DFT results

Pd (Fm3̄m), migration of the bromine interstitial
functional: r²SCAN+rVV10 on rescaled r²SCAN geometries
remark: not checked against measurements; run without spin, though r2SCAN would give the crystal moments; the small cell strains the interstitial, raising its energy; the small cell strains the saddle, raising its energy; the barrier differs much at the rougher settings that chose the path
migration barrier for diffusion in three dimensions (without zero-point energy): 0.46 eV
migration barrier for diffusion in three dimensions (with zero-point energy from r2SCAN): 0.44 eV